formula & case & method & remark & result \\
\hline
MoOCl4 adsorbed on Mo(110) precovered with 5.3 CO per nm² & 1.12 nm² cell & optB88-vdW//rev-vdW-DF2 & the same calculation in rev-vdW-DF2 missed its lab check on clean surfaces; a pose with a barely broken bond is lower; an adsorbed state may be short-lived; it may split as it lands & ΔE$_{ads}$ (negative for stable adsorption) -5.17 eV; adsorption energy penalty vs. the clean surface (positive = weaker binding) 0.81 eV \\
CoCp2 adsorbed on fluorinated anatase TiO2(101), with 5.2 terminal F and 5.2 bridging F per nm² & non-dissociative adsorption, θ = 0.86 nm⁻² & RPBE-D3//r²SCAN+rVV10 & not checked against measurements; a self-trapped state could be lower; the gap nearly closes, so it's sensitive to the cell and method & binding energy to the surface (negative if bound) -2.54 eV \\
Co(CO)4 adsorbed on Si-terminated CoSi2(111) precovered with 8.1 H per nm² & 1.12 nm² cell & rev-vdW-DF2 & this method missed its lab check on clean surfaces; the layer has a lower arrangement that the search missed & ΔE$_{ads}$ (negative for stable adsorption) -1.91 eV; adsorption energy penalty vs. the clean surface (positive = weaker binding) -0.02 eV \\
C$_2$H$_6$/m-HfO$_2$(001) (clean surface) & non-dissociative adsorption, θ = 0.95 nm⁻² & rev-vdW-DF2//r²SCAN+rVV10 & the surface is metastable, as it has a lower form & binding energy to the surface (negative if bound) -0.28 eV \\
HCN on Si-terminated Mo$_3$Si(110) with 17.7 preadsorbed Si atoms per nm² & cell cross-section 1.35 nm^2 & optB88-vdW//rev-vdW-DF2 & the same calculation in rev-vdW-DF2 missed its lab check on clean surfaces; the search may have missed a lower arrangement of the layer & ΔE$_{ads}$ (negative for stable adsorption) -1.44 eV; adsorption energy penalty vs. the clean surface (positive = weaker binding) 0.00 eV \\
HNMe2 adsorbed on bare tetragonal W2N(001), of the β-Mo2N type & coverage 0.68 per nm², intact & rev-vdW-DF2 & the same calculation in r2SCAN+rVV10 missed its lab check; the surface is metastable, as it has a lower form & binding energy to the surface (negative if bound) -1.68 eV \\
ZrCl4 adsorbed on AlN(10-10), with one NH2 on each top Al and one H on each top N & coverage 1.08 per nm², intact & HSE06-D3//r²SCAN+rVV10 & not checked against measurements & binding energy to the surface (negative if bound) -2.39 eV \\
atomic I adsorbed on Si-terminated C54-TiSi2(111) precovered with 5.9 I per nm² & 1.36 nm² cell & optB88-vdW//rev-vdW-DF2 & the same calculation in rev-vdW-DF2 missed its lab check on clean surfaces; the surface itself rearranges; the layer has a lower arrangement that the search missed & ΔE$_{ads}$ (negative for stable adsorption) -2.08 eV; adsorption energy penalty vs. the clean surface (positive = weaker binding) 0.36 eV \\
SiH(NMe2)3 adsorbed on GaN(0001), with NH2 on three in four of the top Ga atoms and NH3 on the rest & non-dissociative adsorption, θ = 0.95 nm⁻² & rev-vdW-DF2//r²SCAN+rVV10 & not checked against measurements; the slab has an unscreened polarization field & binding energy to the surface (negative if bound) -0.53 eV \\
WOF$_4$ on Si-terminated tetragonal WSi$_2$(112) with 4.8 CH$_3$ nm⁻² preadsorbed & cell cross-section 1.24 nm^2 & RPBE//rev-vdW-DF2 & the same calculation in rev-vdW-DF2 missed its lab check on clean surfaces & ΔE$_{ads}$ (negative for stable adsorption) 0.05 eV \\
SiMe3Cl adsorbed on Ge(110), with one H on each top Ge atom & non-dissociative adsorption, θ = 0.74 nm⁻² & RPBE-D3//r²SCAN+rVV10 & not checked against measurements & binding energy to the surface (negative if bound) -0.32 eV \\
CH$_4$ on the fully C–H terminated 4H-SiC(000$\bar{1}$) surface & non-dissociative adsorption, θ = 1.02 nm⁻² & rev-vdW-DF2//r²SCAN+rVV10 & not checked against measurements & binding energy to the surface (negative if bound) -0.11 eV \\